Calculated properties

r²SCAN gives orthorhombic CoCuAl2 [Cmme, No. 67] a formation energy of -0.4 eV per atom.